DFT results

## intermetallic Fe12CoNiPt2 in I4/mmm
DFT (LDA) results
remark: doubtful: it includes the strain energy of another functional's geometry
energy of mixing from Fe6CoPt and Fe6NiPt in the P4/mmm structure: 3.229 meV/atom